Calculated properties

Within RPBE ΔSCF on r²SCAN+rVV10 geometries, a Cl atom (in Cl4Mo; bonded to Mo, and to Pd of the surface; one of 4 alike) of the adsorbed product of the step MoCl5 → MoCl4* + Cl* on Pd(111) (clean surface) (surface concentration Γ = 0.95 nm⁻²) (remark: its lab check passed, but had no case like this; may be in another magnetic state; the product may have lower forms) is found to have a Cl 2p3/2 core-level binding energy relative to E_F (calibrated against one experimental peak) of 197.96 eV.

Within r²SCAN ΔSCF on r²SCAN+rVV10 geometries, a Cl atom (bonded to 2 Zr of the surface) of reacted WCl6 (split into Cl5W (on O and Zr) and Cl (on Zr)) on bare monoclinic ZrO2(-111) (coverage 0.75 per nm²) (remark: its lab check passed, but had no case like this; other products may be lower) is found to have a binding energy E_b of the chlorine 2p3/2 level with respect to the vacuum level of the surface without adsorbates (calibrated to one measured line) of 203.05 eV.